Simulation summary

| Crystal | Space group | Case | Functional | Remark | Result |
|---|---|---|---|---|---|
| Mg2YCu9 intermetallic | C2/m, #12 | neutral Cu(Mg), 36-atom simulation cell | GAM | - | density of states within about 0.4 eV of the Fermi energy 0.410 states/eV per atom |
| Co8Pt | I4/mmm | - | r2SCAN+rVV10 | - | density of states within about 0.4 eV of the Fermi energy 0.801 states/eV per atom; spin polarization ratio near the Fermi energy -66.50 %; largest on-site spin moment 1.996 μ_B |
| Ba6Pt2Au intermetallic | P-31m, #162 | Sr(Ba), 1 of 18 replaced | HSE06 hybrid DFT | - | density of states within about 0.4 eV of the Fermi energy 0.585 states/eV per atom |
| B8 aluminium phosphide | - | Sb(Al), 1 of 18 replaced | HSE06 hybrid DFT | - | density of states within about 0.4 eV of the Fermi energy 0.077 states/eV per atom |
| Bi2Te3-type In2Te3 | R-3m | Y substituting for In, 1 in 14 | r2SCAN+rVV10 | doubtful: the cells may differ in a second way, such as a distortion that only some of them made, so their differences needn't come from the stated change | density of states within about 0.4 eV of the Fermi energy 0.161 states/eV per atom |
| Ba2In3Ga4Sn intermetallic | C222, #21 | - | r2SCAN+D3(BJ)-ATM | - | density of states within about 0.4 eV of the Fermi energy 0.291 states/eV per atom |
| Co3Sn7 intermetallic | Im-3m, #229 | neutral V(Sn) (4-fold site), 40-atom simulation cell | r2SCAN meta-GGA | - | density of states within about 0.4 eV of the Fermi energy 0.424 states/eV per atom |
| MgLa2Zn3In4 | P-4m2 | neutral In vacancy (site 1 of 3), 30-atom cell | DFT (PBEsol) | - | density of states within about 0.4 eV of the Fermi energy 0.422 states/eV per atom |
| titanium zinc indium nitride Ti4ZnInN2 | P-6m2, #187 | neutral V(In), 32-atom simulation cell | r2SCAN meta-GGA | - | density of states within about 0.4 eV of the Fermi energy 0.548 states/eV per atom |
| BaPtIn5 intermetallic | P4/mmm, #123 | neutral V(Pt), 28-atom simulation cell | r2SCAN meta-GGA | - | density of states within about 0.4 eV of the Fermi energy 0.388 states/eV per atom |
| Au2Ag3In2 | C2/m | Pd substituting for Ag (next to 5 Ag, 4 Au and 3 In), 1 in 12 | DFT-LDA | - | density of states within about 0.4 eV of the Fermi energy 0.273 states/eV per atom |
| Ta4Pt5 | I4/mmm | - | vdW-DF3-opt1 | - | density of states within about 0.4 eV of the Fermi energy 0.886 states/eV per atom |
| C1 Hf3 N4 Zr2 | C2/m, #12 | Pb(Zr), 1 of 6 replaced | DFT (PBEsol) | - | density of states within about 0.4 eV of the Fermi energy 0.275 states/eV per atom |
| Fe3Co4Pt2Ni | P4mm | - | DFT (PBEsol) | - | density of states within about 0.4 eV of the Fermi energy 0.953 states/eV per atom; spin polarization ratio near the Fermi energy -55.68 %; largest on-site spin moment 2.795 μ_B |
| V6GeAs | Pm-3 | - | MS2 | - | density of states within about 0.4 eV of the Fermi energy 1.033 states/eV per atom |
| Co2CuAl2 intermetallic | R-3m, #166 | - | SOGGA11 | - | density of states within about 0.4 eV of the Fermi energy 1.086 states/eV per atom; spin polarization ratio near the Fermi energy -37.62 %; largest on-site spin moment 0.883 μ_B |
| ordered Hf0.5Ti0.5Cr3C2N2 | P-1, #2 | - | HSE06 hybrid DFT | - | density of states within about 0.4 eV of the Fermi energy 0.216 states/eV per atom; mixing energy relative to HfCr3C2N2 and TiCr3C2N2 in the C2/m structure 9.450 meV/atom |
| CrIrPt2 intermetallic | P4/mmm, #123 | Zn(Pt), 1 of 16 replaced | r2SCAN meta-GGA | - | density of states within about 0.4 eV of the Fermi energy 0.923 states/eV per atom; spin polarization ratio near the Fermi energy 47.84 %; total spin magnetic moment of the cell 20.28 μ_B; largest on-site spin moment 3.012 μ_B |
| rocksalt titanium mononitride | - | - | TASK | - | density of states within about 0.4 eV of the Fermi energy 0.390 states/eV per atom |
| ordered Zr1.875Ti0.125Co | Imm2, #44 | - | DFT (PBEsol) | - | density of states within about 0.4 eV of the Fermi energy 1.189 states/eV per atom |
| Ti4GaC2S | P-6m2 | - | HSE06 hybrid DFT | - | density of states within about 0.4 eV of the Fermi energy 0.243 states/eV per atom |
| La7In intermetallic | Fm-3m, #225 | - | HSE06 hybrid DFT | - | density of states within about 0.4 eV of the Fermi energy 1.152 states/eV per atom |
| dysprosium copper antimonide DyCuSb2 | P4/nmm, #129 | - | r2SCAN meta-GGA | - | density of states within about 0.4 eV of the Fermi energy 0.658 states/eV per atom; spin polarization ratio near the Fermi energy -53.21 %; largest on-site spin moment 4.713 μ_B |
| SrAuIn intermetallic | Pnma, #62 | - | MGGAC | - | density of states within about 0.4 eV of the Fermi energy 0.465 states/eV per atom |
| magnesium silver bismuth antimonide Mg2Ag2BiSb | Imma, #74 | - | OFR2 | - | density of states within about 0.4 eV of the Fermi energy 0.190 states/eV per atom |
| Zr2WMoS8 | Pm | neutral S vacancy (site 6 of 8), 24-atom cell | HSE06+D3(BJ) | doubtful: the average over energy may be far from the value at the Fermi level itself, and can even change the other way | density of states within about 0.4 eV of the Fermi energy 0.263 states/eV per atom |
| titanium manganese antimonide TiMn2Sb | Fm-3m, #225 | neutral V(Sb), 32-atom simulation cell | BEEF-vdW | doubtful | density of states within about 0.4 eV of the Fermi energy 0.757 states/eV per atom; spin polarization ratio near the Fermi energy -30.17 %; total spin magnetic moment of the cell 36.9 μ_B; largest on-site spin moment 3.132 μ_B |
| Ge1 Ni4 Sb3 Y2 | C222, #21 | Mn(Ni) (site 2 of 3), 1 of 12 replaced | r2SCAN meta-GGA | - | density of states within about 0.4 eV of the Fermi energy 0.442 states/eV per atom; spin polarization ratio near the Fermi energy -5.48 %; total spin magnetic moment of the cell 4.231 μ_B; largest on-site spin moment 3.835 μ_B |
| Sb3 Te4 Y8 | C2/m, #12 | Se(Te) (site 3 of 3), 1 of 8 replaced | HSEsol | - | density of states within about 0.4 eV of the Fermi energy 0.374 states/eV per atom |
| zirconium tantalum carbide ZrTa2C3 | C2/c, #15 | - | rMS-RPBEl | - | density of states within about 0.4 eV of the Fermi energy 0.281 states/eV per atom |
| calcium titanium iridium oxide CaTi2IrO8 | Cmmm, #65 | neutral V(O) (next to 2 Ti), 24-atom simulation cell | r2SCAN meta-GGA | - | density of states within about 0.4 eV of the Fermi energy 0.411 states/eV per atom |
| Y4InS2 | P21/m | Ge substituting for In, 1 in 4 | r2SCAN-L | - | density of states within about 0.4 eV of the Fermi energy 0.632 states/eV per atom |